DFT results

I2O6Zn (space group P21), point defect Si(I) (site 1 of 2), 12.5% Si by PBEsol => total magnetic moment per cell 1 Bohr magnetons, maximum site-projected spin moment 0.167 Bohr magnetons
Ge3N8Si3 (space group Pm), point defect O(N) (site 4 of 8), 6.25% O by PW91 => total magnetic moment per cell 1 Bohr magnetons, maximum site-projected spin moment 0.394 Bohr magnetons
Al2GaIn2P5 (space group Cm), point defect Vac(In)^{0} (site 2 of 2), 30-atom cell by PBEsol+D3 (remark: doubtful) => total magnetic moment per cell 0.907 Bohr magnetons
scheelite-type AgO4Re, point defect Vac(Ag)^{0}, 48-atom cell by PBE => total magnetic moment per cell 1 Bohr magnetons, maximum site-projected spin moment 0.096 Bohr magnetons